DFT results

Task: estimate the PBE0 result for TlBC<sub>4</sub>N<sub>4</sub> [C2/c, monoclinic].
Answer: theoretical widest gap near the Fermi level 7.350 eV and theoretical gap between filled and empty levels 7.350 eV

Q: What does r2SCAN give for LaTi<sub>14</sub>Se<sub>12</sub> [Cm, monoclinic]?
A: The density of states within about 0.4 eV of the Fermi level is 0.757 states/eV per atom.

Q: What does PBEsol give for the (11-20) facet of RhCo<sub>2</sub>Ni [P3m1, trigonal] (film thickness 6.4 Å)?
A: The work function is 4.59 eV.

Q: What does HSE06 give for the (11-20) surface of BaGaGeH [P3m1] (6.5 Å film)?
A: The distance between the film's outermost nuclei is 6.496 Å and the shortest distance between two atoms is 1.634 Å.

Q: What does PBEsol give for the (11-20) facet of SrCuBi [P-6m2, hexagonal] (film thickness 4.5 Å)?
A: The ionization potential is 3.12 eV.

Task: estimate the LDA result for TiMo<sub>2</sub>TaS<sub>8</sub> [P-6m2, hexagonal] (remark: doubtful: it includes the strain energy of another functional's geometry).
Answer: energy of formation -1.16 eV per atom

Task: estimate the PET-OMAD-S (machine-learned potential) result for NaAu<sub>3</sub>TiTe<sub>4</sub> [P-43m, cubic].
Answer: bulk modulus 36 GPa

Q: What does r2SCAN give for the (0 0 1) facet of Au<sub>4</sub>Cu<sub>4</sub>Sn [I4/m, tetragonal] (film thickness 8.7 Å) (remark: doubtful)?
A: The density of states within about 0.2 eV of the Fermi level is 0.314 states/eV per atom.

Q: What does r2SCAN+D3(BJ) give for C at the S position in orthorhombic SiS<sub>2</sub> (1 in every 24 substituted)?
A: The net spin moment of the cell is 2 μB and the largest spin moment on one atom is 1.001 μB.

Q: What does HISS+SOC give for the (1 0 0) facet of SrLaAgSe<sub>3</sub> [P2<sub>1</sub>/m, monoclinic] (film thickness 7.6 Å)?
A: The theoretical band gap is 2.31 eV.

Q: What does r2SCAN give for a neutral Ca-site vacancy (5-fold site) in Ca<sub>4</sub>ZnSn<sub>2</sub> [R-3m, rhombohedral] (supercell of 28 atoms)?
A: The mean outward shift of the defect site's first shell of neighbours is -0.723 Å and the largest shift of a host atom is 3.199 Å.

Task: estimate the HSE06+D3(BJ) result for a sheet of Nb3SBr7 [P3m1] (1 layer).
Answer: theoretical band gap 1.68 eV